Computed values

- scission of surface-bound CC(O)O into surface-bound CO2 and a carbon adatom on Ir(100): r²SCAN+rVV10//rev-vdW-DF2 (remark: not checked against measurements) reaction energy relative to isolated adsorbed species, without coadsorbate interactions -0.72 eV
- RuCl4 + AlH2 → AlH2Cl + RuCl3 reaction with all species adsorbed on Al/Ru-terminated RuAl(110): optB88-vdW//rev-vdW-DF2 (remark: this method puts whole depositions too far uphill) reaction energy relative to isolated adsorbed species, without coadsorbate interactions -0.39 eV
- the reaction CH2CC* → CHCC* + H* on Al-terminated NiAl(100): optB88-vdW//rev-vdW-DF2 (remark: not checked against measurements) reaction energy relative to isolated adsorbed species, without coadsorbate interactions -0.16 eV